Computed values

With CHGNet 0.3.0 (machine-learned potential), we obtain for cubic Mg<sub>2</sub>Pd (Fm-3m) a lowest optical phonon at the zone centre (negative if imaginary) of 127.9 cm⁻¹.

With PBEsol, we obtain for InMnGe (P4/nmm) a lowest optical phonon at the zone centre (negative if imaginary) of 79.42 cm⁻¹.

With PET-OMAD-S (machine-learned potential), we obtain for Zr4TaN4 (I4/m) a lowest optical phonon at the zone centre (negative if imaginary) of 113.3 cm⁻¹.

With PET-OMat-S (machine-learned potential), we obtain for tetragonal Cu<sub>6</sub>AgAuZn<sub>4</sub> (I4/mmm) a lowest optical phonon at the zone centre (negative if imaginary) of 29.42 cm⁻¹.

Calculations on monoclinic MgAu<sub>2</sub>SiS<sub>2</sub>Se<sub>2</sub> (C2) with r2SCAN yield a lowest optical phonon at the zone centre (negative if imaginary) of 40.25 cm⁻¹.

With PET-OMAD-S (machine-learned potential), we obtain for GeSi8C (R3m) a lowest optical phonon at the zone centre (negative if imaginary) of 61.66 cm⁻¹.

With PET-OMAD-S (machine-learned potential), we obtain for tetragonal Ti<sub>5</sub>In<sub>11</sub> (P4mm) a lowest optical phonon at the zone centre (negative if imaginary) of 36.49 cm⁻¹.

Calculations on monoclinic IrHgS<sub>4</sub> (P2/m) with PBEsol yield a lowest optical phonon at the zone centre (negative if imaginary) of 56.11 cm⁻¹.

With rigid-ion Morse (force field), we obtain for rhombohedral Al<sub>4</sub>Si<sub>3</sub>GeO<sub>14</sub> (R-3m) a lowest optical phonon at the zone centre (negative if imaginary) of -112.5 cm⁻¹.

With MACE-MPA-0 (machine-learned potential), we obtain for BaCuZn2 (R3m) a lowest optical phonon at the zone centre (negative if imaginary) of 45.81 cm⁻¹.

Calculations on tetragonal Pb<sub>2</sub>CdSnS<sub>4</sub> (P4mm) with PET-OMat-S (machine-learned potential) yield a lowest optical phonon at the zone centre (negative if imaginary) of -64.79 cm⁻¹.

Calculations on orthorhombic Ru<sub>2</sub>Ni (Cmcm) with HSE06 yield a lowest optical phonon at the zone centre (negative if imaginary) of 114.4 cm⁻¹.

Calculations on hexagonal PtCo<sub>5</sub> (P-62m) with PBEsol yield a lowest optical phonon at the zone centre (negative if imaginary) of 153.8 cm⁻¹.

Calculations on rhombohedral Pb<sub>4</sub>N<sub>2</sub>HBr (R-3m) with SevenNet-l3i5 (machine-learned potential) yield a lowest optical phonon at the zone centre (negative if imaginary) of -139.8 cm⁻¹.

Calculations on orthorhombic Co<sub>5</sub>Pt<sub>4</sub>Ni (Pmmm) with MACE-MPA-0 (machine-learned potential) yield a lowest optical phonon at the zone centre (negative if imaginary) of 49.17 cm⁻¹.

With PET-OMAD-S+D3(BJ) (machine-learned potential), we obtain for tetragonal Rb<sub>2</sub>CdSnTe<sub>4</sub> (I-42m) a lowest optical phonon at the zone centre (negative if imaginary) of 34.94 cm⁻¹.

With MACE-MPA-0 (machine-learned potential), we obtain for CdNi5 (P-62m) a lowest optical phonon at the zone centre (negative if imaginary) of 110.2 cm⁻¹.

With HSEsol, we obtain for tetragonal HfTa<sub>2</sub>Zn<sub>3</sub> (P4/mmm) a lowest optical phonon at the zone centre (negative if imaginary) of 88.41 cm⁻¹.

Calculations on K3BrI2 (Imm2) with r2SCAN yield a lowest optical phonon at the zone centre (negative if imaginary) of 16.54 cm⁻¹.

With PBEsol, we obtain for rhombohedral CaZnCdWO<sub>6</sub> (R3) a lowest optical phonon at the zone centre (negative if imaginary) of 57.61 cm⁻¹, a reflectance at 589 nm of 18.80 %, a refractive index at 589 nm of 2.531, an extinction coefficient at 589 nm of 0.000, a refractive index at 193 nm of 1.961 and an extinction coefficient at 193 nm of 0.829.

With SevenNet-0 (machine-learned potential), we obtain for orthorhombic Ta<sub>2</sub>Pd<sub>3</sub>Pt<sub>3</sub> (Pmmm) a lowest optical phonon at the zone centre (negative if imaginary) of 59.46 cm⁻¹.

Calculations on trigonal LaPtInO<sub>6</sub> (P312) with MACE-MPA-0 (machine-learned potential) yield a lowest optical phonon at the zone centre (negative if imaginary) of 71.81 cm⁻¹.

With MACE-MPA-0 (machine-learned potential), we obtain for tetragonal TaMnRu<sub>6</sub> (P4/mmm) a lowest optical phonon at the zone centre (negative if imaginary) of 90.71 cm⁻¹.

With PET-MAD-S 1.6+D3(BJ) (machine-learned potential), we obtain for tetragonal Ba<sub>4</sub>SbTe<sub>2</sub>F (I4/mmm) a lowest optical phonon at the zone centre (negative if imaginary) of -108.6 cm⁻¹.